Simulation summary

HSE06 predicts that RbBaP [P4/nmm, No. 129] has a V/N of 41.9 Å³ per atom.

r²SCAN gives Ba6Ga2O8(O2) [I4/m, No. 87] a V/N of 17.9 Å³ per atom.